Calculated properties

Within HISS+SOC, a (100) slab of Rb2MgHF3 [Immm] (4.0 Å film) is found to have a calculated band gap of 5.05 eV.